AlN, C–Mg defect pair (C_{N}–Mg_{Al}), in its lowest form at each charge by DD-r2SCAN (remark: not checked against measurements) → relaxation volume at charge -1, Fermi level at the top of the valence band 8.7 Å³, relaxation volume at charge -1, Fermi level at the bottom of the conduction band 1.7 Å³, ∂E^f/∂ε_biax, (001) plane, tensile ε > 0, q = -1, EF = VBM -369 meV/%, formation energy change per unit tensile strain under [100] uniaxial stress, q = -1, EF at the valence band maximum -131 meV/%